With PET-OMat-S+D3(BJ) (machine-learned potential), we obtain for trigonal ordered GaSe₀.₅S₀.₅ in P3̄m1 a volume per atom of 23.0 A^3/atom.